Computed values

Task: estimate the r2SCAN+D3(BJ) result for KSbI4 [C2/m, no. 12] (+1.5% biaxial strain in (100), no Poisson relaxation).
Answer: strain-induced change in total energy 1.599 meV per atom and half-trace of the in-plane stress tensor (compression negative) 0.410 GPa

Q: What does DFT-PBEsol give for MnFe2Pb3 [Cmmm, no. 65]?
A: The magnetic moment is 1.10 μ_B/atom.

Q: What does DFT-PBEsol give for caesium uranate [I4/mmm, no. 139] ((001)-plane biaxial strain: +2.25%)?
A: The average volume per atom is 20.8 Å3/atom.

Task: estimate the rVV10 result for C2H7NS [Cc] (at 4.5 GPa).
Answer: hole effective mass (harmonic mean over directions) 1.368 m0

Task: estimate the MACE-MPA-0 (machine-learned potential) result for CuZn7 [R-3m, no. 166] (remark: doubtful).
Answer: average volume per atom 14.3 Å3/atom

Q: What does DFT-HSE06 give for Ta2W4C3N3 [P3m1, no. 156] (remark: without LO-TO splitting)?
A: The ω_max(Γ) is 771 cm^-1.

Task: estimate the DFT-HSE06 result for MgHf4N5 [Immm, no. 71].
Answer: average volume per atom 11.3 Å3/atom

Task: estimate the MS1 result for ordered Ba0.5Sr0.5Ni3 [R-3m, no. 166] (at p = 6 GPa).
Answer: DOS near E_F (about ±0.2 eV) 0.772 states/eV per atom

Task: estimate the DFT-HSE06 result for Zr6FeCd5 [Immm] (at 2 GPa).
Answer: DOS near E_F (about ±0.4 eV) 0.401 states/eV per atom

As measured, TaCo2 (Fd-3m) has a = 6.765 Å (MgCu2 type). As measured, TaCo2 (α, MgZn2 type, P63/mmc) has a density of 12.73 g/cm³ (X-ray density, X-ray diffraction).
Q: What does DFT-PBEsol give for TaCo2 [Fd-3m, no. 227]?
A: The mass per unit volume is 13.54 g/cm^3, the mean nearest-neighbour (NN) spacing is 2.484 Å, the unit-cell parameter a is 6.643 Å and the average distance from the Ta site to its 16 nearest neighbors is 2.785 Å.

Task: estimate the DFT-HSE06 result for Pd2TeSeO6 [Cm] (+1% uniaxial strain along [010]).
Answer: theoretical minimum direct band gap 2.713 eV and hole effective mass (harmonic mean over directions) 2.207 m0

Q: What does DFT-PBEsol give for Ge4S2SeTe [R3m] (R3m order with 10% unlike pairs) (remark: doubtful: it relaxed to a cell whose proportions differ from the given one's by over 8%)?
A: The average volume per atom is 21.5 Å3/atom.

Q: What does DFT-PBEsol give for Ir3GaC [Pm-3m]?
A: The polycrystalline Poisson's ratio ν (Hill average) is 0.421, the polycrystalline longitudinal sound velocity is 4.578 km/s, the transverse elastic wave velocity in the polycrystal is 1.689 km/s and the Debye temperature from elastic constants is 241.2 K.

Q: What does DFT-PBEsol give for HgAl4P4Te [R3m]?
A: The average volume per atom is 22.6 Å3/atom.

Task: estimate the DFT (LDA) result for SnMo3Se2Te6 [P3m1, no. 156].
Answer: DOS near E_F (about ±0.4 eV) 0.234 states/eV per atom

Task: estimate the DFT-HSE06 result for Ca2ZnGe [Fm-3m, no. 225].
Answer: theoretical E_gap 0.00 eV